{"formula": "Al5Y4La", "sg": "P4/mmm", "case": "V_Y^{0} (site 2 of 2), supercell size: 40 atoms, reference: pure elements", "xc": "MACE-MPA-0 (machine-learned potential)", "E_f [eV]": 2.14}
{"formula": "Cr2SrBa2O8", "sg": "R3m", "case": "V_Cr^{0} (site 2 of 2), supercell size: 26 atoms, reference: pure elements", "xc": "DFT (r2SCAN)", "E_f [eV]": 12.13}
{"formula": "GaAu3Sr2", "sg": "Pmm2", "case": "V_Au^{0} (next to 1 Au and 2 Ga), supercell size: 24 atoms, reference: pure elements", "xc": "DFT (r2SCAN)", "E_f [eV]": 1.47}
{"formula": "Cu3TiS4", "sg": "I-42m", "case": "V_Cu^{0} (site 2 of 2), supercell size: 32 atoms, reference: pure elements", "xc": "hybrid DFT (HSE06)", "remark": "doubtful: it includes the strain energy of another functional's geometry", "E_f [eV]": 2.00}
{"formula": "Hf3Si2", "sg": "P4/mbm", "case": "Hf_i^{0}, in the hafnium-rich limit, using a cell of 30 atoms", "xc": "r²SCAN+SOC", "remark": "doubtful: it includes the strain energy of another functional's geometry", "E_f [eV]": 5.99}
{"formula": "Ga3NiSc3Si2", "sg": "P31m", "case": "Ga_Si^{0}, supercell size: 27 atoms, reference: pure elements", "xc": "DFT (LDA)", "remark": "doubtful: it includes the strain energy of another functional's geometry", "E_f [eV]": -0.05}
{"formula": "Ga2AgNaS4", "sg": "I-4", "case": "S_Ag^{0}, supercell size: 32 atoms, reference: pure elements", "xc": "MACE-MPA-0 (machine-learned potential)", "E_f [eV]": 1.60}
{"formula": "ordered PbS0.2Te0.8", "sg": "C2/m", "case": "V_Pb^{0} (site 2 of 3), supercell size: 30 atoms, reference: pure elements", "xc": "DFT (PBEsol)", "E_f [eV]": 2.04}
{"formula": "CrScMgS4", "sg": "Imma", "case": "Sc_Mg^{0}, supercell size: 28 atoms, reference: pure elements", "xc": "DFT (r2SCAN)", "E_f [eV]": -0.49}
{"formula": "AlNbO4", "sg": "P2/c", "case": "neutral O vacancy (next to 2 Al and 1 Nb), 48-atom cell, from the pure elements", "xc": "DFT (PBEsol)", "E_f [eV]": 5.94}
{"formula": "Mo3VS6Se2", "sg": "Cm", "case": "neutral S vacancy (site 6 of 6), 24-atom cell, from the pure elements", "xc": "HSE06+D3(BJ)", "remark": "doubtful: it includes the strain energy of another functional's geometry", "E_f [eV]": 3.29}
{"formula": "RuNiLaGe2", "sg": "I-4m2", "case": "Ru_Ge^{0}, supercell size: 25 atoms, reference: pure elements", "xc": "PET-OMAD-S (machine-learned potential)", "E_f [eV]": 1.93}